Compound	Space group	Case	Method	Remark	Result
Ga6P2AsSb3	P3m1, #156	-	r²SCAN	-	density 5.113 g/cm³; mean distance to the nearest neighbour 2.477 Å; lattice constant a 4.114 Å; lattice constant c 20.39 Å; mean distance from the Ga site to its 4 nearest neighbours 2.532 Å
intermetallic Zr2PdNi3In2	P-4m2, #115	-	r²SCAN	-	volume 16.1 Å³/atom
W2SSe3	C2/m, #12	-	r2SCAN-L	doubtful: it includes the strain energy of another functional's geometry	energy relative to the Imm2 order -0.268 meV/atom
Sr3CdO4	Pm-3m	-	MACE-MPA-0 (machine-learned potential)	-	longitudinal speed of sound in a polycrystal 5.579 km/s; transverse speed of sound in a polycrystal 3.333 km/s; elastic Debye temperature 431.1 K
scandium zirconium nitride Sc3Zr2N4	R-3m, #166	-	HSE	-	formation energy -1.80 eV/atom
Ga2Al8P4Sb5As	C2, #5	under biaxial strain of +2% in the (001) plane, other dimensions fixed	r²SCAN	-	hole mass (harmonic mean over directions) 0.217 m_e; energy relative to the unstrained cell 9.156 meV/atom; mean in-plane stress, positive in tension 2.853 GPa
intermetallic NaLi2AcBi2	P-3m1, #164	-	GGA-PBEsol	doubtful	static dielectric constant 29.0
intermetallic FeCo5Al4	P4/mmm, #123	under 5 GPa pressure	PET-OMat-S (machine-learned potential)	-	volume 11.3 Å³/atom